Calculated properties

Formula  Space group  Functional  Formation enthalpy [eV atom⁻¹]  observed
CsRbK2OCl2  No. 107  r2SCAN+rVV10  -1.82  -
AcSF  No. 129  DFT-r2SCAN  -3.51  -
VPd14Ga  No. 123  DFT-r2SCAN  -0.20  -
LaRh3Bi  Imma  DFT-r2SCAN  -0.43  -
Rb3CaNp2O9  P-3m1  DFT-r2SCAN  -2.74  -
Cu3Al  No. 139  DFT-r2SCAN  -0.20  Cu3Al (phase not stated): formation enthalpy = -16.8 kcal/mol (298 K)
BaTh2NpN5  No. 71  DFT-r2SCAN  -1.55  -
CsBS2  No. 167  r2SCAN+rVV10  -1.04  -